Simulation summary

Ga3Ca2 (Fdd2, no. 43)
functional: DFT (r2SCAN)
volume: 23 Å^3/atom

CrICl2 (C2/m, no. 12)
functional: r²SCAN+U+rVV10
largest atomic magnetic moment: 2.83 Bohr magnetons
magnetization: 0.00 T
energy gain of the FM state over the most stable alternative spin configuration: -1 meV per magnetic atom

Rb2PdSe2 (Immm), neutral Pd vacancy, Pd-rich
functional: r²SCAN+rVV10
energy of formation: 2.4 eV

NbTi5O12 (C2/m, no. 12)
functional: DFT (r2SCAN)
remark: the magnetic order is undecided
largest atomic magnetic moment: 0.13 Bohr magnetons
magnetization: 0.06 T
abs(P(E_F)): 75 %
energy gain of the FM state over the most stable alternative spin configuration: 2 meV per magnetic atom

PtSi2(331) (Fm-3m, no. 225)
functional: DFT (r2SCAN)
work function Φ: 4.8 eV

thortveitite-type Cd2As2O7 (C2/m), (110) surface
functional: band alignment (HSE06, as a correction to r²SCAN+rVV10)
remark: about 0.5 eV less on a face of like energy
minimum band offset relative to InP (HSE06): -0.13 eV
ΔE_c relative to InP (HSE06, most stable surface): -0.13 eV

HgAg2Se2 (P21/c, no. 14)
functional: r²SCAN+rVV10
volume: 22 Å^3/atom

PuNbO4 (C2/c), (010) surface
functional: DFT (r2SCAN)
electron affinity at the semilocal level: 3.96 eV
semi-local DFT ionization potential (IP): 4.68 eV

Rh2HgS4(311) (Fd-3m, no. 227)
functional: DFT (r2SCAN)
remark: may be polar
surface formation energy: 0.9 J/m²

MgHf3N4 (Pm-3m)
functional: DFT (r2SCAN)
volume: 11 Å^3/atom

La16Si23CO72 (Cm, no. 8)
functional: DFT (r2SCAN)
ρ_calc: 4.17 g cm⁻³
ΔE vs. competing phases: 59 meV/atom
atomisation energy per atom: 6.71 eV per atom

AgBaSF (P4/nmm, no. 129)
functional: HSEsol
heat of formation: -2.2 eV per atom